Computed values

With PBEsol, we obtain for half-Heusler MgAuSn (space group F-43m) (remark: not checked against measurements) a Sharvin conductance per unit area through the (001) plane of 0.619 ×10¹⁵ S/m², a Sharvin conductance per unit area through the (110) plane of 0.612 ×10¹⁵ S/m², a Sharvin conductance per unit area through the (111) plane of 0.635 ×10¹⁵ S/m² and an orientation-averaged ballistic conductance per unit area of 0.622 ×10¹⁵ S/m².

With r2SCAN, we obtain for Sr3In4Pb (space group Cmcm, orthorhombic) (r2SCAN-optimized geometry with lattice parameters a < b < c) a Sharvin conductance per unit area through the (001) plane of 0.0640 ×10¹⁵ S/m², a Sharvin conductance per unit area through the (100) plane of 0.122 ×10¹⁵ S/m², a Sharvin conductance per unit area through the (010) plane of 0.0871 ×10¹⁵ S/m², a Sharvin conductance per unit area through the (110) plane of 0.117 ×10¹⁵ S/m², a Sharvin conductance per unit area through the (101) plane of 0.118 ×10¹⁵ S/m² and a Sharvin conductance per unit area through the (011) plane of 0.0817 ×10¹⁵ S/m².

With HSE06, we obtain for YCuSi (space group P63/mmc, hexagonal) (r2SCAN-relaxed structure) a Sharvin conductance per unit area through the (0001) plane of 0.145 ×10¹⁵ S/m², a Sharvin conductance per unit area through the (10-10) plane of 0.262 ×10¹⁵ S/m², a Sharvin conductance per unit area through the (11-20) plane of 0.266 ×10¹⁵ S/m² and a Sharvin conductance per unit area through the (10-11) plane of 0.247 ×10¹⁵ S/m².

Calculations on L12 ScGa3 (space group Pm-3m) (r2SCAN structure) with r2SCAN yield a Sharvin conductance per unit area through the (001) plane of 0.817 ×10¹⁵ S/m², a Sharvin conductance per unit area through the (110) plane of 0.814 ×10¹⁵ S/m² and a Sharvin conductance per unit area through the (111) plane of 0.796 ×10¹⁵ S/m².

With HSE06, we obtain for C49 titanium disilicide (space group Cmcm, orthorhombic) (r2SCAN-relaxed structure, a < c < b) a Sharvin conductance per unit area through the (001) plane of 0.366 ×10¹⁵ S/m², a Sharvin conductance per unit area through the (100) plane of 0.348 ×10¹⁵ S/m², a Sharvin conductance per unit area through the (010) plane of 0.207 ×10¹⁵ S/m², a Sharvin conductance per unit area through the (110) plane of 0.343 ×10¹⁵ S/m², a Sharvin conductance per unit area through the (101) plane of 0.370 ×10¹⁵ S/m² and a Sharvin conductance per unit area through the (011) plane of 0.359 ×10¹⁵ S/m².

With r2SCAN, we obtain for TiPdSi (space group Pnma, orthorhombic) (geometry optimized at the r²SCAN level, axis convention b < a < c) a Sharvin conductance per unit area through the (001) plane of 0.0699 ×10¹⁵ S/m², a Sharvin conductance per unit area through the (100) plane of 0.0636 ×10¹⁵ S/m², a Sharvin conductance per unit area through the (010) plane of 0.0775 ×10¹⁵ S/m², a Sharvin conductance per unit area through the (110) plane of 0.0761 ×10¹⁵ S/m², a Sharvin conductance per unit area through the (101) plane of 0.0639 ×10¹⁵ S/m² and a Sharvin conductance per unit area through the (011) plane of 0.0761 ×10¹⁵ S/m².

With HSE06, we obtain for Ta3B2 (space group P4/mbm, tetragonal) (remark: not checked against measurements) a Sharvin conductance per unit area through the (001) plane of 0.599 ×10¹⁵ S/m², a Sharvin conductance per unit area through the (100) plane of 0.439 ×10¹⁵ S/m², a Sharvin conductance per unit area through the (110) plane of 0.431 ×10¹⁵ S/m², a Sharvin conductance per unit area through the (101) plane of 0.549 ×10¹⁵ S/m², a Sharvin conductance per unit area through the (111) plane of 0.519 ×10¹⁵ S/m² and an orientation-averaged ballistic conductance per unit area of 0.480 ×10¹⁵ S/m².

Calculations on SrAu2Ge2 (space group I4/mmm) (r2SCAN structure) with HSE06 yield a Sharvin conductance per unit area through the (001) plane of 0.618 ×10¹⁵ S/m², a Sharvin conductance per unit area through the (100) plane of 0.467 ×10¹⁵ S/m², a Sharvin conductance per unit area through the (110) plane of 0.449 ×10¹⁵ S/m², a Sharvin conductance per unit area through the (101) plane of 0.489 ×10¹⁵ S/m² and a Sharvin conductance per unit area through the (111) plane of 0.467 ×10¹⁵ S/m².

Calculations on Li2BaSi (space group Pmmn) (r2SCAN structure, axes a < c < b) with LAK (remark: its Fermi surface is small, so slight doping could change this greatly) yield a Sharvin conductance per unit area through the (111) plane of 0.0153 ×10¹⁵ S/m².

With PBEsol, we obtain for rock-salt yttrium bismuthide (space group Fm-3m, cubic) (r2SCAN-relaxed structure) (remark: without dispersion, so weakly bound layers or chains may lie too far apart) a Sharvin conductance per unit area through the (001) plane of 0.127 ×10¹⁵ S/m², a Sharvin conductance per unit area through the (110) plane of 0.131 ×10¹⁵ S/m² and a Sharvin conductance per unit area through the (111) plane of 0.134 ×10¹⁵ S/m².

Calculations on LaNiZn (space group P-62m, hexagonal) (r2SCAN-relaxed structure) with LAK yield a Sharvin conductance per unit area through the (0001) plane of 0.606 ×10¹⁵ S/m², a Sharvin conductance per unit area through the (10-10) plane of 0.398 ×10¹⁵ S/m², a Sharvin conductance per unit area through the (11-20) plane of 0.399 ×10¹⁵ S/m² and a Sharvin conductance per unit area through the (10-11) plane of 0.584 ×10¹⁵ S/m².

With r2SCAN, we obtain for NaAuGe (space group Imm2, orthorhombic) (r2SCAN-optimized geometry with lattice parameters a < b < c) a Sharvin conductance per unit area through the (111) plane of 0.440 ×10¹⁵ S/m².

With LAK, we obtain for orthorhombic BaNi2P4 (r2SCAN-optimized geometry with lattice parameters a < b < c) a Sharvin conductance per unit area through the (001) plane of 0.238 ×10¹⁵ S/m², a Sharvin conductance per unit area through the (100) plane of 0.266 ×10¹⁵ S/m², a Sharvin conductance per unit area through the (010) plane of 0.363 ×10¹⁵ S/m², a Sharvin conductance per unit area through the (110) plane of 0.317 ×10¹⁵ S/m², a Sharvin conductance per unit area through the (101) plane of 0.283 ×10¹⁵ S/m² and a Sharvin conductance per unit area through the (011) plane of 0.348 ×10¹⁵ S/m².

Calculations on CrB-type ZrAl (space group Cmcm) (r2SCAN structure, axes a < c < b) with PBEsol yield a Sharvin conductance per unit area through the (111) plane of 0.699 ×10¹⁵ S/m².

With LAK, we obtain for L21 Ni2HfAl (r2SCAN-relaxed structure) a Sharvin conductance per unit area through the (001) plane of 0.672 ×10¹⁵ S/m², a Sharvin conductance per unit area through the (110) plane of 0.770 ×10¹⁵ S/m² and a Sharvin conductance per unit area through the (111) plane of 0.830 ×10¹⁵ S/m².

With LAK, we obtain for La2Te5 (space group Cmcm) (r2SCAN structure, axes a < c < b) (remark: without dispersion, so weakly bound layers or chains may lie too far apart) a Sharvin conductance per unit area through the (111) plane of 0.341 ×10¹⁵ S/m².

With LAK, we obtain for 6R-calcium digermanide (r2SCAN-relaxed structure) a Sharvin conductance per unit area through the (0001) plane of 0.0403 ×10¹⁵ S/m², a Sharvin conductance per unit area through the (10-10) plane of 0.0571 ×10¹⁵ S/m², a Sharvin conductance per unit area through the (11-20) plane of 0.0578 ×10¹⁵ S/m² and a Sharvin conductance per unit area through the (10-11) plane of 0.0576 ×10¹⁵ S/m².

Calculations on LaCuAl3 (space group I4mm, tetragonal) (r2SCAN-relaxed structure) with r2SCAN yield a Sharvin conductance per unit area through the (001) plane of 0.328 ×10¹⁵ S/m², a Sharvin conductance per unit area through the (100) plane of 0.398 ×10¹⁵ S/m², a Sharvin conductance per unit area through the (110) plane of 0.368 ×10¹⁵ S/m², a Sharvin conductance per unit area through the (101) plane of 0.398 ×10¹⁵ S/m² and a Sharvin conductance per unit area through the (111) plane of 0.371 ×10¹⁵ S/m².

With r2SCAN, we obtain for ScNiGe (space group Pnma, orthorhombic) (geometry optimized at the r²SCAN level, axis convention b < a < c) a Sharvin conductance per unit area through the (111) plane of 0.515 ×10¹⁵ S/m².

Calculations on D0a Cu3Al (with b the longer of the a and b axes) with PBEsol (remark: not checked against measurements) yield a Sharvin conductance per unit area through the (111) plane of 0.996 ×10¹⁵ S/m² and an orientation-averaged ballistic conductance per unit area of 0.987 ×10¹⁵ S/m².

With RPBE, we obtain for Ti2InC (space group P63/mmc) (remark: not checked against measurements) a Sharvin conductance per unit area through the (0001) plane of 0.144 ×10¹⁵ S/m², a Sharvin conductance per unit area through the (10-10) plane of 0.448 ×10¹⁵ S/m², a Sharvin conductance per unit area through the (11-20) plane of 0.420 ×10¹⁵ S/m², a Sharvin conductance per unit area through the (10-11) plane of 0.442 ×10¹⁵ S/m² and an orientation-averaged ballistic conductance per unit area of 0.363 ×10¹⁵ S/m².

With r2SCAN+SOC, we obtain for C49 zirconium disilicide (at the r2SCAN equilibrium geometry, lattice constants ordered c < a < b) a Sharvin conductance per unit area through the (111) plane of 0.340 ×10¹⁵ S/m².

Calculations on D0a TiCu3 (r2SCAN-relaxed structure, a < c < b) with PBEsol yield a Sharvin conductance per unit area through the (001) plane of 0.489 ×10¹⁵ S/m², a Sharvin conductance per unit area through the (100) plane of 0.552 ×10¹⁵ S/m², a Sharvin conductance per unit area through the (010) plane of 0.875 ×10¹⁵ S/m², a Sharvin conductance per unit area through the (110) plane of 0.667 ×10¹⁵ S/m², a Sharvin conductance per unit area through the (101) plane of 0.546 ×10¹⁵ S/m² and a Sharvin conductance per unit area through the (011) plane of 0.682 ×10¹⁵ S/m².

Calculations on TaNiB2 (space group Pnma, orthorhombic) (geometry optimized at the r²SCAN level, axis convention b < a < c) with PBEsol yield a Sharvin conductance per unit area through the (001) plane of 0.190 ×10¹⁵ S/m², a Sharvin conductance per unit area through the (100) plane of 0.434 ×10¹⁵ S/m², a Sharvin conductance per unit area through the (010) plane of 0.367 ×10¹⁵ S/m², a Sharvin conductance per unit area through the (110) plane of 0.358 ×10¹⁵ S/m², a Sharvin conductance per unit area through the (101) plane of 0.371 ×10¹⁵ S/m² and a Sharvin conductance per unit area through the (011) plane of 0.350 ×10¹⁵ S/m².

With HSE06, we obtain for cubic dititanium carbide (r2SCAN-relaxed structure) a Sharvin conductance per unit area through the (001) plane of 0.259 ×10¹⁵ S/m², a Sharvin conductance per unit area through the (110) plane of 0.267 ×10¹⁵ S/m² and a Sharvin conductance per unit area through the (111) plane of 0.281 ×10¹⁵ S/m².

With HSE06, we obtain for BaPdAs (space group P-6m2, hexagonal) (r2SCAN-relaxed structure) (remark: without dispersion, so weakly bound layers or chains may lie too far apart) a Sharvin conductance per unit area through the (0001) plane of 0.0892 ×10¹⁵ S/m², a Sharvin conductance per unit area through the (10-10) plane of 0.472 ×10¹⁵ S/m², a Sharvin conductance per unit area through the (11-20) plane of 0.480 ×10¹⁵ S/m² and a Sharvin conductance per unit area through the (10-11) plane of 0.378 ×10¹⁵ S/m².

Calculations on TaNi2Te2 (space group Pnma, orthorhombic) (geometry optimized at the r²SCAN level, axis convention b < a < c) with r2SCAN+SOC (remark: without dispersion, so weakly bound layers or chains may lie too far apart) yield a Sharvin conductance per unit area through the (001) plane of 0.0429 ×10¹⁵ S/m², a Sharvin conductance per unit area through the (100) plane of 0.371 ×10¹⁵ S/m², a Sharvin conductance per unit area through the (010) plane of 0.404 ×10¹⁵ S/m², a Sharvin conductance per unit area through the (110) plane of 0.401 ×10¹⁵ S/m², a Sharvin conductance per unit area through the (101) plane of 0.350 ×10¹⁵ S/m² and a Sharvin conductance per unit area through the (011) plane of 0.397 ×10¹⁵ S/m².

Calculations on MgIn (space group P4/mmm, tetragonal) with TASK (remark: not checked against measurements) yield a Sharvin conductance per unit area through the (001) plane of 0.717 ×10¹⁵ S/m², a Sharvin conductance per unit area through the (100) plane of 0.780 ×10¹⁵ S/m², a Sharvin conductance per unit area through the (110) plane of 0.870 ×10¹⁵ S/m², a Sharvin conductance per unit area through the (101) plane of 0.774 ×10¹⁵ S/m², a Sharvin conductance per unit area through the (111) plane of 0.862 ×10¹⁵ S/m² and an orientation-averaged ballistic conductance per unit area of 0.810 ×10¹⁵ S/m².

With r2SCAN, we obtain for PtSbS (space group P213, cubic) (r2SCAN-relaxed structure) a Sharvin conductance per unit area through the (001) plane of 0.273 ×10¹⁵ S/m², a Sharvin conductance per unit area through the (110) plane of 0.270 ×10¹⁵ S/m² and a Sharvin conductance per unit area through the (111) plane of 0.274 ×10¹⁵ S/m².

With HSE06, we obtain for KHg2 (space group Imma, orthorhombic) (r2SCAN-optimized geometry with lattice parameters a < b < c) a Sharvin conductance per unit area through the (001) plane of 0.370 ×10¹⁵ S/m², a Sharvin conductance per unit area through the (100) plane of 0.421 ×10¹⁵ S/m², a Sharvin conductance per unit area through the (010) plane of 0.461 ×10¹⁵ S/m², a Sharvin conductance per unit area through the (110) plane of 0.430 ×10¹⁵ S/m², a Sharvin conductance per unit area through the (101) plane of 0.404 ×10¹⁵ S/m² and a Sharvin conductance per unit area through the (011) plane of 0.403 ×10¹⁵ S/m².

Calculations on BaCuSn2 (space group Cmcm) (r2SCAN structure, axes c < a < b) with LAK yield a Sharvin conductance per unit area through the (001) plane of 0.449 ×10¹⁵ S/m², a Sharvin conductance per unit area through the (100) plane of 0.434 ×10¹⁵ S/m², a Sharvin conductance per unit area through the (010) plane of 0.208 ×10¹⁵ S/m², a Sharvin conductance per unit area through the (110) plane of 0.432 ×10¹⁵ S/m², a Sharvin conductance per unit area through the (101) plane of 0.410 ×10¹⁵ S/m² and a Sharvin conductance per unit area through the (011) plane of 0.443 ×10¹⁵ S/m².

With LAK, we obtain for ThCr2Si2-type BaNi2As2 (r2SCAN-relaxed structure) a Sharvin conductance per unit area through the (001) plane of 0.305 ×10¹⁵ S/m², a Sharvin conductance per unit area through the (100) plane of 0.748 ×10¹⁵ S/m², a Sharvin conductance per unit area through the (110) plane of 0.741 ×10¹⁵ S/m², a Sharvin conductance per unit area through the (101) plane of 0.725 ×10¹⁵ S/m² and a Sharvin conductance per unit area through the (111) plane of 0.728 ×10¹⁵ S/m².